DFT results

Pmn21 Cu2CdSiS4(110) on P3121 Se(10-10)
functional: r2SCAN+rVV10
work of separation W_sep: 0.26 J m-2
shortest interatomic distance across the interface: 2.81 angstrom
interface dipole potential: 0.37 eV

fluorite CaF2(110) on top of tetragonal SnO(001)
functional: r2SCAN+rVV10 with HSE06 band edges
VBO (CaF2 − SnO): -4.48 eV
CBO (CaF2 − SnO): 4.77 eV

film of Ca(001) on N-terminated Ta2N(0001)
functional: r2SCAN+rVV10
work of separation W_sep: 2.17 J m-2
W_ad (capped at 2γ_metal): 1.10 J m-2
equilibrium contact angle: 0 °
interface distance d_int: 1.67 angstrom

film of Ag(111) on MgCO3(10−14)
functional: r2SCAN+rVV10 with HSE06 band edges
electron Schottky barrier: 2.73 eV

chalcopyrite CuAlTe2(001) covered by tetragonal TiSb2(110)
functional: r2SCAN+rVV10
shortest interatomic distance across the interface: 2.60 angstrom
interface dipole potential: -0.24 eV

cubic CdTe(110) on top of monoclinic HgCdO2(100)
functional: r2SCAN+rVV10 with HSE06 band edges
VBO (CdTe − HgCdO2): 1.32 eV
CBO (CdTe − HgCdO2): 0.76 eV

Bi3Ba/a-HfO2
functional: r2SCAN
remark: a learned potential made the glass
electrode work function (WF) after interface cleavage: 2.379 eV
W_sep (unrelaxed): 1.528 J m-2

In0.9375Al0.0625As0.125P0.5Sb0.375/GaSb heterostructure, strained to GaSb (001)
functional: HSE06 + SOC
CBO (GaSb − In0.9375Al0.0625As0.125P0.5Sb0.375): 0.421 eV
VBO (In0.9375Al0.0625As0.125P0.5Sb0.375 − GaSb): -0.440 eV
calculated band gap of In0.9375Al0.0625As0.125P0.5Sb0.375: 0.608 eV
calculated band gap of GaSb: 0.589 eV

a-Ti0.7Al0.3O1.85–Si3Ge interface
functional: dielectric-dependent PBE0
remark: a learned potential made the glass; this method failed its lab check
calculated insulator band gap: 5.291 eV

Sb on diamond(111)
functional: r2SCAN with HSE06 band edges
remark: this method failed its lab check
electron Schottky barrier: 3.79 eV
hole Schottky barrier: 1.51 eV

TiSi/ZnS(110) stack
functional: r2SCAN
interfacial energy γ: 0.86 J m-2

P21/m ZrSe3(001) on P21/m HfSe3(001)
functional: r2SCAN+rVV10
work of separation W_sep: 0.35 J m-2
shortest interatomic distance across the interface: 3.83 angstrom
interface dipole potential: 0.01 eV